First-principles data

Within GGA-PBEsol, ScAlTa₂O₈ (#65) is found to have a m_h* (harmonic average over directions) of 1.957 m₀, a G_VRH of 107.3 GPa, a Young's modulus (Voigt–Reuss–Hill average) of 275.3 GPa, a Voigt-Reuss-Hill Poisson ratio ν_VRH of 0.282 and a longitudinal sound velocity v_l (polycrystalline) of 7.089 km s⁻¹.
Within WC, GaB₃N₃P (#156) is found to have a m_h* (harmonic average over directions) of 0.361 m₀.
Within GGA-PBEsol, Ca3SiN3 (R-3) is found to have a m_h* (harmonic average over directions) of 1.035 m₀, a G_VRH of 59.43 GPa, a Young's modulus (Voigt–Reuss–Hill average) of 146.2 GPa, an elastic constant C11 of 179.2 GPa, an elastic constant C12 of 50.73 GPa and an elastic constant C13 of 53.87 GPa.
InAlPSb (Cc) was studied in TASK, where its m_h* (harmonic average over directions) equals 0.230 m₀.
Ba₃SiO₅ (#215) was studied in r²SCAN (remark: doubtful), where its m_h* (harmonic average over directions) equals 1.034 m₀.
MgTl₂SiSe₄ (#121) was studied in MVS, where its m_h* (harmonic average over directions) equals 0.552 m₀.
Within r2SCAN+rVV10, CrSeBr (Pmmn) is found to have a m_h* (harmonic average over directions) of 0.170 m₀, a G_VRH of 24.25 GPa, a Young's modulus (Voigt–Reuss–Hill average) of 57.86 GPa, a maximum site-projected spin moment of 3.026 Bohr magnetons, an orbital contribution to the magnetic moment of the most magnetic element of 0.002 Bohr magnetons and a Voigt-Reuss-Hill Poisson ratio ν_VRH of 0.193.
Within optPBE-vdW, CdAtCl (#5) (remark: doubtful) is found to have a m_h* (harmonic average over directions) of 1.435 m₀.
Li₈TeSe₃O₁₆ (#3) was studied in GGA-PBEsol (remark: doubtful), where its m_h* (harmonic average over directions) equals 3.215 m₀.
Cs₃K₂AgSb₂ (#166) was studied in GGA-PBEsol (remark: doubtful), where its m_h* (harmonic average over directions) equals 1.218 m₀.
CdSnCl6 (R-3) was studied in GGA-PBEsol (remark: doubtful), where its m_h* (harmonic average over directions) equals 1.983 m₀.
Ag₃AuAl₄S₂Te₆ (#1) was studied in HSE, where its m_h* (harmonic average over directions) equals 0.303 m₀.
Within r²SCAN, K2CdSnS4 (C2) is found to have a m_h* (harmonic average over directions) of 0.981 m₀.
Hf₂Pt₂GaBi (#122) was studied in r2SCAN+D3(BJ)-ATM, where its m_h* (harmonic average over directions) equals 0.347 m₀.
Within GGA-PBEsol, YInSe₂ (#160) (remark: doubtful: the gap is so narrow that the bands may be inverted) is found to have a m_h* (harmonic average over directions) of 0.211 m₀.
Within vdW-DF-cx, Cu₄LaSb₃O₄S₂Se₂ (#107) (remark: doubtful: the gap is so narrow that the bands may be inverted) is found to have a m_h* (harmonic average over directions) of 0.665 m₀.
Within HSEsol, Ga₂MnWO₈ (#65) is found to have a m_h* (harmonic average over directions) of 1.696 m₀ and a maximum site-projected spin moment of 2.734 Bohr magnetons.
Within GGA-PBEsol, Zn₄STe₃ (#121) is found to have a m_h* (harmonic average over directions) of 0.220 m₀, a G_VRH of 26.47 GPa, a Young's modulus (Voigt–Reuss–Hill average) of 68.74 GPa, an elastic constant C11 of 79.76 GPa and an elastic constant C12 of 45.37 GPa.
BaTiS₄ (#15) was studied in SCAN+rVV10 (remark: doubtful), where its m_h* (harmonic average over directions) equals 1.155 m₀.
Ge6AsNO8F6 (R3) was studied in LDA (remark: doubtful), where its m_h* (harmonic average over directions) equals 2.452 m₀.
Within GGA-PBEsol, CaYAsS (#160) (remark: doubtful: the gap is so narrow that the bands may be inverted) is found to have a m_h* (harmonic average over directions) of 0.348 m₀.
Within MVS, YScTa₂N₄O₂ (#8) is found to have a m_h* (harmonic average over directions) of 1.295 m₀.
Within GGA-PBEsol, K₅H₄F (#71) is found to have a m_h* (harmonic average over directions) of 1.556 m₀, a G_VRH of 12.33 GPa, a Young's modulus (Voigt–Reuss–Hill average) of 29.89 GPa, a Voigt-Reuss-Hill Poisson ratio ν_VRH of 0.212 and a longitudinal sound velocity v_l (polycrystalline) of 4.431 km s⁻¹.
Within r2SCAN+D3(BJ), an isolated sheet of WSTe (#6) (2-layer slab) (remark: doubtful) is found to have a m_h* (harmonic average over directions) of 1.571 m₀.